Computed values

When the point defect Zr(Hf) in polar orthorhombic hafnia (space group No. 29) (spin magnetic moments of 0 and 1 μB in charge states 0 and -1, respectively) is calculated with DD-r2SCAN (remark: such values missed their lab check), the E_opt (vertical), electron photoionization to the conduction band from charge -1 is 1.78 eV and the vertical photoluminescence energy for hole capture at charge -1 is 5.09 eV.
We ran r²SCAN on As on Al's site in alpha-Al2O3 (space group R-3c) (net spin 1 μB at charge -3 and 0 μB at charge -4, in a metastable form at charge -4) (remark: one charge is never the lowest (negative U); an unsure charge correction; such energies were too low in their lab check) and found that its E_opt (vertical), electron photoionization to the conduction band from charge -4 is 2.20 eV and its vertical photoluminescence energy for hole capture at charge -4 is 4.95 eV.
When Pd on Mg's site in MgO (space group Fm-3m) (net spin 1 μB at charge -1 and 0 μB at charge -2) is calculated with HISS (remark: such values missed their lab check), the E_opt (vertical), electron photoionization to the conduction band from charge -2 is 2.60 eV and the vertical photoluminescence energy for hole capture at charge -2 is 5.21 eV.
When the point defect Cl(O) in baddeleyite (zirconium dioxide) (3-coordinate O site, mean O–Zr bond length 2.09 Å, spin-only moments 1 μB (charge 0) and 0 μB (charge -1)) is calculated with HSE (remark: such energies were too low in their lab check), the E_opt (vertical), electron photoionization to the conduction band from charge -1 is 0.77 eV.
When vanadium at the Zn position in wurtzite zinc(II) oxide (spin magnetic moments of 1 and 2 μB in charge states +2 and +1, respectively) is calculated with HSE (remark: such energies were too low in their lab check), the E_opt (vertical), electron photoionization to the conduction band from charge +1 is 2.25 eV and the vertical photoluminescence energy for hole capture at charge +1 is 0.29 eV.
When the point defect Zn(Ti) in anatase titania (spin magnetic moments of 1 and 0 μB in charge states -1 and -2, respectively) is calculated with HSE (remark: one charge is never the lowest (negative U); the host also self-traps holes; such energies were too low in their lab check), the vertical valence-band-to-defect transition energy, initial charge -1 is 2.59 eV.
When the Nᵢ–As(N) center in hexagonal gallium(III) nitride (spin magnetic moments of 1 and 0 μB in charge states 0 and -1, respectively) is calculated with HSE (remark: the pair isn't bound at some charges; such energies were too low in their lab check), the E_opt (vertical), electron photoionization to the conduction band from charge -1 is 1.03 eV and the vertical photoluminescence energy for hole capture at charge -1 is 2.19 eV.
When Os on In's site in bixbyite In2O3 (space group Ia-3) (on the In site with 6 O neighbours at a mean 2.18 Å, net spin 2 μB at charge +3 and 3 μB at charge +2, in a metastable form at charge +3) is calculated with r²SCAN (remark: one charge would lose its carrier to a band; the host also self-traps holes; such energies were too low in their lab check), the vertical valence-band-to-defect transition energy, initial charge +3 is 0.60 eV.